DFT results

According to r²SCAN+SOC, Zn substituting for Ag (site 1 of 2) in Ba2Ag (P31m) (1 in 9) (remark: doubtful: it includes the strain energy of another functional's geometry) has a substitution energy E_sub of 0.14 eV. According to HSE06+D3(BJ), trigonal Ge₃SSe₅ (P31m) has a calculated E_gap of 0.54 eV.